- tetragonal ScZrGa [I4mm, No. 107]: r2SCAN meta-GGA per-atom electron population of the occupied Ga(4p) states 2.4, occupied Ga 4p band center relative to the Fermi level -2.50 eV